First-principles data

With HSE06, we obtain for Au2SnSb (space group R-3m) (+1.5% biaxial strain in the (11-20) plane, other dimensions held) a lowest optical phonon frequency at Γ (imaginary shown as negative) of 66.96 cm^-1.
Calculations on trigonal Sn2PbSi (space group P3m1) with r²SCAN yield a lowest optical phonon frequency at Γ (imaginary shown as negative) of 23.45 cm^-1.
Calculations on CsLiHgSe2 (space group I-4m2) with PBEsol yield a lowest optical phonon frequency at Γ (imaginary shown as negative) of 45.70 cm^-1.
With SevenNet-l3i5 (machine-learned potential), we obtain for TiNi2B2 (space group I4/mmm) a lowest optical phonon frequency at Γ (imaginary shown as negative) of 179.6 cm^-1.
Calculations on Ga6NP2As3 (space group P3m1) with PBEsol yield a lowest optical phonon frequency at Γ (imaginary shown as negative) of 40.71 cm^-1.
Calculations on karrooite (MgTi2O5) (space group Cmcm) with r²SCAN yield a lowest optical phonon frequency at Γ (imaginary shown as negative) of 120.5 cm^-1.
With HSE06, we obtain for tetragonal Cu3Ga2Al (space group P4/mmm) a lowest optical phonon frequency at Γ (imaginary shown as negative) of 84.46 cm^-1.
With PET-MAD-S 1.6 (machine-learned potential), we obtain for trigonal Mo2RuAl9 (space group P312) a lowest optical phonon frequency at Γ (imaginary shown as negative) of 108.2 cm^-1.
With r²SCAN, we obtain for rhombohedral ordered In0.6Ga0.4P0.8Sb0.2 (space group R3m) a lowest optical phonon frequency at Γ (imaginary shown as negative) of 29.87 cm^-1.
Calculations on monoclinic ordered BeZnSe0.5Te1.5 (space group Cm) with PET-MAD-S 1.6 (machine-learned potential) yield a lowest optical phonon frequency at Γ (imaginary shown as negative) of 55.76 cm^-1.
With r²SCAN, we obtain for In5Ga2As3Sb4 (space group R3m) a lowest optical phonon frequency at Γ (imaginary shown as negative) of 23.16 cm^-1, a lattice thermal conductivity (κxx + κyy + κzz)/3 at room temperature of 7.903 W/m-K, a 300 K lattice thermal conductivity (LTC) transverse to the c axis of 8.643 W/m-K and a mean phonon thermal conductivity κph at room temperature, excluding phonon-isotope scattering of 7.937 W/m-K.
Calculations on tetragonal Sc6ZnGeN8 (space group P-42m) with PET-OMAD-S (machine-learned potential) yield a lowest optical phonon frequency at Γ (imaginary shown as negative) of 112.5 cm^-1, a lattice thermal conductivity (κxx + κyy + κzz)/3 at room temperature of 17.68 W/m-K, a 300 K lattice thermal conductivity (LTC) transverse to the c axis of 18.95 W/m-K, a lattice thermal conductivity κL along c at room temperature of 15.14 W/m-K and a mean phonon thermal conductivity κph at room temperature, excluding phonon-isotope scattering of 18.02 W/m-K.